Task: estimate the ωB97M-V/SMD//B3LYP-D4 result for the second intermediate in the aqueous cleavage of the Si-N bond of SiH2(NH2)-NHSiH3 (a cluster model of hydrogen-rich nitride or polysilazane) by HF (3 further explicit waters, etchant at 1 mol/L, associative path; at this point: adduct).
Answer: Si-N Wiberg bond order (bond to the leaving group) 0.39, intrinsic atomic orbital charge on the central Si 1.33 e and intrinsic atomic orbital charge on the leaving N -0.93 e

Q: What does transition-state theory on HSE06-D3(BJ)//r2SCAN+rVV10 give for the reaction Ru(acac)2(CO)2 → Ru(acac)2(CO)* + CO (Ru(acac)2(CO)2 = bis(acetylacetonato)dicarbonylruthenium) on a-MoO₃ with 4.1 OH/nm² (Mo native oxide model) (surface cell area 1.46 nm², p = 10 Pa) (remark: r2SCAN+rVV10 missed its lab check on sticking probabilities; an upper limit; from a constrained structure, not a true saddle; its electronic state is in doubt; one patch of a glass that a learned potential made; with estimated vibrations)?
A: The log10 of the rate constant of the reaction from the adsorbed state in s⁻¹ (250 °C) is -6.0.

Q: What does r2SCAN with HSE06 band edges give for P at the Hf position (P(Hf)) in HZO (No. 65) (remark: this method missed its lab check on levels)?
A: The zero phonon line (hole capture at charge -1) is 2.93 eV, the relaxation energy (hole capture at charge -1) is 1.35 eV, the mean phonon energy (hole capture at charge -1) is 75 meV, the lower bound on the Huang Rhys factor (hole capture at charge -1) is 18.1, the classical barrier to nonradiative capture (hole capture at charge -1) is 0.46 eV and the emission width at 300 K (hole capture at charge -1) is 0.79 eV.

Q: What does ωB97X-D3(BJ) give for gaseous HfMeCl3 (name: trichloro(methyl)hafnium)?
A: The Hf-C distance is 2.176 Å, the Hf-Cl distance (center to ligand) is 2.328 Å, the C-Hf-Cl angle is 106 degrees and the Cl-Hf-Cl angle is 113 degrees.

Task: estimate the RPBE result for the bcc Mo Σ13 (431)[1̄11] symmetric tilt grain boundary containing B (area per solute atom of 1.01 nm²) (remark: only its sign in r2SCAN was checked against measurements).
Answer: Rice-Wang change in the work of separation per solute atom (negative if embrittling) (solute at its most stable site on either fracture surface) 0.34 eV

Q: What does r2SCAN ΔSCF on r2SCAN+rVV10 geometries give for a C atom (bonded to 3 F and C) of intact adsorbed CF3COOH on Ru(0001) with one hcp-bound O atom per four top-layer Ru atoms (2×2 periodicity) (adsorbate coverage of 0.99 per nm²) (remark: its lab check passed, but had no case like this)?
A: The core-level C 1s binding energy (from the Fermi level, calibrated to one measured line) is 292.18 eV.

Q: What does r²SCAN give for nitrogen substituting for oxygen in amorphous indium zinc oxide with In:Zn = 1:3 (O site originally coordinated by three Zn at 1.95, 1.98 and 2.01 Å and one In at 2.22 Å) (remark: a learned potential made the glass; not checked against measurements, and a related check on crystals missed; a single hole may be bound too weakly; one site in one model; the holes would rather be in the valence band)?
A: The effective correlation energy U is 0.33 eV.

Task: estimate the PBE0-D3(BJ)//ωB97X-D3(BJ) result for cleavage of the SnI₃–Br bond in gas-phase SnBrI₃ (remark: not checked against measurements).
Answer: bond dissociation energy at 0 K 2.83 eV

Q: What does GGA-PBEsol give for polar o-Hf₀.₅Zr₀.₅O₂ co-doped with cation-site La (3.12%) and anion-site F (1.56%) (fully relaxed, single Zr₁₆Hf₁₅LaO₆₃F SQS) (remark: not checked against measurements)?
A: The mean optical permittivity is 5.29.

Task: estimate the HSE06 on r2SCAN geometries result for a Ga atom (bonded to 4 O; 3.35 Å from the defect) at interstitial H (charge -1; as a hydroxyl; nearest metals Zn at 2.5 Å, Ga at 2.5 Å, Ga at 2.6 Å, Ga at 2.8 Å and Ga at 3.2 Å) in amorphous InGaZnO_x (In/Ga/Zn molar ratio 2/3/1) (remark: such values missed their lab check; a learned potential made the glass; metals trap two of the electrons, and in HSE06 such forms are almost never as stable as charge +1).
Answer: quadrupole coupling C_Q of ⁷¹Ga 15.8 MHz

Task: estimate the HISS result for N on O's site in amorphous InGaZnO4 (at an O site originally bonded to Ga at 1.89 Å, Ga at 1.89 Å, In at 2.20 Å) (remark: a learned potential made the glass; not checked against measurements, and a related check on crystals missed; one site in one model).
Answer: transition level below conduction band (+1/-1) 1.15 eV and transition level above valence band (+1/-1) 2.15 eV

Q: What does ωB97M-V/SMD//B3LYP-D4 give for the aqueous cleavage of the Si-Ge bond of SiH(GeH3)(SiH3)-GeH3 (a cluster model of SiGe) by HF2⁻ (3 further explicit waters, etchant at 1 mol/L, an alternative to the lowest path found, associative path) (remark: this method missed its lab check; ωB97M-V's barriers for Ge and SiGe are far above those from measured etch rates)?
A: The Gibbs energy barrier at 25 °C (largest rise from the reactants or any minimum reached first) is 112.9 kJ/mol.

Task: estimate the PBE0-D3(BJ) result for the gas-phase reaction NH2Br → NH2 + Br (remark: not checked against measurements).
Answer: bond dissociation enthalpy at 298 K 211.2 kJ/mol and reaction entropy at 298 K and 1 bar 118 J/(mol K)

Q: What does transition-state theory on HSE06-D3(BJ)//r2SCAN+rVV10 give for the reaction N-[C3H7Cl2Si]* + MoO2Cl2 → N-MoOCl2(O[C3H7Cl2Si])* at a full inhibitor layer of trichloro(propyl)silane (bound by Si(nPr)Cl3 + H* → SiC3H7Cl2* + HCl; 2.6 per nm²), less one molecule per cell, on amorphous Si₃N₄ with surface densities of 4.3 NH₂ and 4.3 NH per nm² (surface cell area 1.16 nm², p = 10 Pa) (remark: not checked against measurements; an unconfirmed saddle; its edge-sharing tetrahedra may be unusually reactive; one patch of a glass that a learned potential made; the product can fall back, so it assumes a further step that takes 1 s; the slab has a lower form; with estimated vibrations)?
A: The log10 of the net rate per site in s⁻¹, ignoring competing reactions (250 °C) is -13.5, the log10 of the net rate per site in s⁻¹, ignoring competing reactions (400 °C) is -10.6 and the log10 of the net rate per site in s⁻¹, ignoring competing reactions (550 °C) is -10.4.

Q: What does r2SCAN+rVV10//rev-vdW-DF2 give for CHC(O)CF₂O* dissociation to CHC(O)CFO* + F* at the (111) surface of copper (remark: the same calculation in rev-vdW-DF2 missed its lab check)?
A: The activation barrier from the adsorbed reactant is 0.17 eV.

Task: estimate the ωB97M-V/SMD//B3LYP-D4 with no outer waters result for the aqueous conversion of [Zn(C6H5O2)(H2O)4]⁺ (octahedral, singlet, ligand bound by 1 phenolic O and 1 phenolic OH, protonated at coordinated phenolic O) to [Zn(C6H5O2)(H2O)3]⁺ (trigonal bipyramidal, singlet, ligand bound by 1 phenolic O and 1 phenolic OH, protonated at coordinated phenolic O) (balanced by liquid water; ligand, in any protonation state: catecholate) (remark: not checked against measurements).
Answer: standard Gibbs energy change at 25 °C 6.1 kJ/mol

Q: What does r2SCAN+rVV10 give for wurtzite AlN with Ga on 8.33% of the cation sites and Gd on 8.33% of the cation sites (stress-free, one quasi-random Al40Ga4Gd4N48 cell)?
A: The density is 4.173 g/cm³, the effective polar phonon frequency (perpendicular to c) is 620 cm-1 and the effective polar phonon frequency (along c) is 567 cm-1.

Q: What does r2SCAN+rVV10 give for a single F adatom on clean α-Al₂O₃(0001) (remark: this method missed its lab check on barriers; may depend on the cell and k-mesh)?
A: The hopping diffusion barrier in the easiest direction is 2.424 eV.

Task: estimate the r²SCAN result for LiRhAl2 (Fm-3m) (remark: not checked against measurements).
Answer: ballistic conductance per area (across the (001) plane) 0.900 ×10¹⁵ S/m², ballistic conductance per area (across the (110) plane) 0.886 ×10¹⁵ S/m², ballistic conductance per area (across the (111) plane) 0.899 ×10¹⁵ S/m² and ballistic conductance per area (mean over all planes) 0.896 ×10¹⁵ S/m²

Q: What does HSE06-D3(BJ)//r2SCAN+rVV10 give for MoCl5 adsorbed on a full inhibitor layer of bis(dimethylamino)dimethylsilane (bound by SiMe2(NMe2)2 + 2 H* → SiC4H13N* + C2H7N; 2.0 per nm²) on amorphous WO₃ with 4.1 × 10¹⁴ OH/cm² (model of W native oxide) (lateral cell area: 1.46 nm²) (remark: not checked against measurements; one patch of a glass that a learned potential made; other bonds change too)?
A: The molecular adsorption energy (negative if bound) is -0.82 eV.

Q: What does DD-r2SCAN give for a vacancy of Si next to interstitial O in diamond cubic Si (Fd-3m) (in its lowest form at each charge)?
A: The lowest principal value of the elastic dipole (positive if it expands the crystal) (charge 0) is -15.1 eV, the middle principal value of the elastic dipole (positive if it expands the crystal) (charge 0) is -14.9 eV and the highest principal value of the elastic dipole (positive if it expands the crystal) (charge 0) is 3.7 eV.

Q: What does r2SCAN molecular dynamics give for a recoiling Si atom in SiGe (F-43m) (bonded to 4 Ge, 144-atom cell at 0 K, kicked along [0.34 0.92 -1], 49° from pointing at a bonded neighbour, on a line that passes 1.0 Å from the Si atom 3.8 Å ahead, one trajectory after a recoil of 10.9 eV)?
A: The potential energy over the perfect crystal's (at 415.38 fs) is 8.63 eV.

Q: What does ωB97X-D3(BJ) give for gaseous Pt(CH2)(CH3)2Cp?
A: The dipole moment is 1.63 D.

Q: What does r2SCAN+rVV10 give for a top Al atom (originally bonded to 4 F and 2 O) carrying 2 Cl (the surface has 2 F fewer) on AlOF (amorphous) (1.39 nm² supercell with the surface rebuilt) (remark: a state may be metastable; one site of one small amorphous model)?
A: The Bader charge of the Al atom is 2.59 e, the total Bader charge of the ligands is -1.64 e, the outward displacement of the Al atom is -0.05 Å, the length of the Al atom's shortest bond to the surface is 1.83 Å and the number of the Al atom's remaining bonds to the surface is 4.